Calculated properties

formula, case, method, remark, result
an O vacancy with added H near the interface of amorphous Al2O3 on amorphous InGa3Zn2O8, 4.9 Å into the amorphous InGa3Zn2O8 from interface 1, HISS, one site in one model; the glass itself may hold the carrier; the passivant doesn't stay bonded at the defect; includes a wider rearrangement of the stack; its depth differs with its charge; the same calculation in HSE06 missed its lab check, defect level (+3/+1) above EV of a-InGa3Zn2O8 3.21 eV
hydrogen interstitial close to the amorphous HfO2/amorphous InGa3Zn2O8 interface, "6.3 Å from interface 1 in a-InGa3Zn2O8, bonded to 1 O for q = +1 and to 1 Ga + 1 Zn for q = -1", r2SCAN, one site in one model; one charge is only metastable; includes a wider rearrangement of the stack; not converged with the cell's size; the same calculation in HSE06 missed its lab check, defect level (+1/-1) above EV of a-InGa3Zn2O8 2.76 eV